Q: What does r2SCAN give for RbNa4Ag3F12 (Im-3)?
A: The Ag 4d PDOS at EF (states/eV/Ag atom) is 2.26 and the F 2p PDOS at EF (states/eV/F atom) is 0.68.

Q: What does r2SCAN give for orthorhombic AuGaOSc4 (Cmcm)?
A: The theoretical bandgap is 0.00 eV.

Q: What does r²SCAN+rVV10 give for CrS2 (P-3m1)?
A: The Im ε_inter at ħω = 3 eV is 11 and the Im ε_inter at ħω = 5 eV is 8.3.

Task: estimate the r²SCAN+rVV10 result for monoclinic AgCsPaSe4 (P2_1/m).
Answer: DOS(EF) (with SOC) 0.13 per eV per atom